The (001) surface of SnF2 (P41212) (10.6 Å film) was studied in DFT (PBE), where its nearest-neighbor distance averaged over all atoms equals 2.116 Å, its slab thickness between the outermost nuclei equals 8.329 Å and its minimum interatomic distance equals 2.078 Å.
The (010) surface of SnGeSb2Te5 (Cm) (9.3 Å film) was studied in DFT (r2SCAN), where its nearest-neighbor distance averaged over all atoms equals 2.854 Å, its slab thickness between the outermost nuclei equals 6.738 Å and its minimum interatomic distance equals 2.667 Å.